Calculated properties

[r²SCAN] InSe in Pnnm: lattice thermal conductivity at 300 K, averaged over x, y and z = 4.288 W m-1 K-1, κ_l,avg (300 K, no isotope scattering) = 4.337 W m-1 K-1; vs measured: InSe (γ, R3m): thermal conductivity 1.74 W/(m K) (along c)
[PBEsol] ordered Mg0.5Zn0.5S0.5Se0.5 in P6_3mc, at 4 GPa: lattice thermal conductivity at 300 K, averaged over x, y and z = 9.119 W m-1 K-1, lattice thermal conductivity perpendicular to the c axis at 300 K = 10.70 W m-1 K-1, c-axis κ_lat at 300 K = 5.959 W m-1 K-1, κ_l,avg (300 K, no isotope scattering) = 9.438 W m-1 K-1